First-principles data

Mg2SnGeO6 in R3 | DFT (r2SCAN) | enthalpy of mixing ΔH_mix from the R-3 end members MgSnO3 and MgGeO3: 12.21 meV/atom
Al5In2GaAs8 in I-4m2 | GFN1-xTB (tight binding) | highest phonon frequency at q = 0 for the cell used in the calculation: 376.1 cm^-1 | enthalpy of mixing ΔH_mix from the P-43m end members InGa3As4 and Al3InAs4: -16.67 meV/atom
ordered AgBr0.5Cl0.5 in P4/mmm | DFT-PBE | ΘD (elastic): 137.0 K
NbB in I4/mmm | DFT (LDA) | mass density: 7.312 g cm⁻³ | nearest-neighbor distance averaged over all atoms: 2.275 Å | mean Nb–neighbor distance (6 nearest neighbors): 2.275 Å [observed: NbB (Cmcm): density = 7.5 g/cm³]
Sc2Hf2CuAg3 in I4mm | PET-OMat-S (machine-learned potential) | average volume per atom: 19.4 Å3/atom
Al2In3P3Sb2 in Cm | DFT (r2SCAN) | mean In–neighbor distance (4 nearest neighbors): 2.647 Å | mean Al–neighbor distance (4 nearest neighbors): 2.531 Å
BaSrCuO2Br in R3m | DFT (LDA) | a-axis lattice constant: 4.100 Å | cell length c: 28.35 Å | mass density: 4.832 g cm⁻³ | nearest-neighbor distance averaged over all atoms: 2.242 Å | min. internuclear distance: 1.772 Å
SnGe2 (0 0 1) in C2/m, 10.8-Å-thick slab passivated with hydrogen | DFT-PBEsol | ionization potential: 4.54 eV
PdSeS (1 0 0) in Pca21, 11.6-Å-thick slab | DFT-PBEsol | surface energy γ: 0.65 J/m²
cubic perovskite KNiF3, Cu dopant on a Ni site (CuNi), 1 out of 6 | DFT-PBE | a-axis lattice constant: 4.060 Å | average bond length at the dopant site (6 nearest neighbors): 2.072 Å | per-atom volume change ΔV/V0: 0.375 %
cubic SrF2 (1 1 1), 16.6-Å-thick slab | DFT-PBE | theoretical electronic band gap: 6.48 eV
AlBN2 in R3m, neutral N vacancy (VN) (next to 1 Al and 3 B), supercell of 28 atoms | DFT-PBE | average outward breathing displacement of the defect's nearest neighbours: 0.231 Å | greatest distance moved by any host atom: 0.618 Å
NiNbO4 in P2/c, (001) surface, 5.0 Å film | optB88-vdW | theoretical electronic band gap: 0.26 eV
Ti4AlN3 in P63/mmc, O substituting for N (site 2 of 2), 16.7% O | optB88-vdW | theoretical gap between the highest occupied and lowest unoccupied levels: 0.000 eV
L10 NiFe in P4/mmm, (110) surface, 8.9 Å film | DFT-PBE | net magnetic moment μ: 1.70 μB/atom
FeSi-type PtGa, Si dopant on a Ga site (SiGa), 1 out of 16 | DFT (r2SCAN) (remark: doubtful: it includes the strain energy of another functional's geometry) | energy of substitution: 0.16 eV
HfTaSe4 in P2/m, 2D sheet, 2L | PBE+D3(BJ) | nearest-neighbor distance averaged over all atoms: 2.615 Å | thickness d from the bottommost to the topmost atom: 9.389 Å | mean interlayer distance: 6.106 Å
Sn3SeTe2 (10-10) in P-3m1, 3.8-Å-thick slab | DFT-PBEsol | surface energy γ: 0.55 J/m²
GeSi2 in P3m1, (11-20) surface, 5.8 Å film, hydrogen-capped | DFT-PBEsol | surface energy γ relative to the bulk crystal and gas-phase H2: 0.221 J/m²
ZrTi2H3 in Ama2 | DFT-PBE | density of states within about 0.4 eV of the Fermi energy: 0.652 states/eV per atom
HfZr2TiN2 in Amm2, O dopant on a N site (ON) (next to 2 Hf, 2 Ti and 2 Zr), 1 out of 8 | DFT-PBEsol | a-axis lattice constant: 3.196 Å | unit cell dimension b: 7.622 Å | cell length c: 7.209 Å | average bond length at the dopant site (6 nearest neighbors): 2.203 Å | per-atom volume change ΔV/V0: -0.048 %
Ta5NbN6 in Cm, neutral Ta vacancy (site 4 of 4), 24-atom cell, from the pure elements | PET-OMat-S (machine-learned potential) | E_f: 3.35 eV
PtNiSi2 in Pmc21 | DFT-PBE | density of states within about 0.4 eV of the Fermi energy: 0.250 states/eV per atom
Janus SnSSe in P3m1, As substituting for Se, 25% As | rev-vdW-DF2 | a-axis lattice constant: 3.845 Å | cell length c: 5.497 Å | average bond length at the dopant site (3 nearest neighbors): 2.728 Å | per-atom volume change ΔV/V0: -4.507 %
GaAlPSb (11-20) in P3m1, 6.1-Å-thick slab | DFT-PBE | EA: 4.47 eV
Al2NP in P3m1, Sn dopant on an Al site (SnAl) (4-fold site), at a (0001) biaxial strain of +1% (ordered structure's axes), site fraction 1/18 | DFT-PBEsol | a-axis lattice constant: 3.490 Å | cell length c: 5.812 Å | d_avg (doped site to nearest atom): 2.143 Å | per-atom volume change ΔV/V0: 1.235 %
InGaS3 in R3c | DFT (r2SCAN) | bulk modulus K: 81 GPa
Nb6BiSb in Pm-3, Cd dopant on a Sb site (CdSb), 1 out of 4 | DFT-PBEsol | a-axis lattice constant: 5.270 Å | average bond length at the dopant site (12 nearest neighbors): 2.948 Å | per-atom volume change ΔV/V0: 0.184 %
PtCuAl4 (1 0 0) in I422, 6.1-Å-thick slab | WC | surface energy γ: 1.65 J/m²
CsCNS (1 0 0) in Pnma, 15.9-Å-thick slab | DFT (r2SCAN) | nearest-neighbor distance averaged over all atoms: 1.791 Å | film thickness (nucleus to nucleus): 15.70 Å | min. internuclear distance: 1.184 Å
Re (0001) in P63/mmc, 11.2-Å-thick slab | DFT-PBE | nearest-neighbor distance averaged over all atoms: 2.685 Å | film thickness (nucleus to nucleus): 8.818 Å | min. internuclear distance: 2.662 Å
Mg2Ti3O8 in C2/m | DFT-PBE | theoretical Eg (direct): 2.645 eV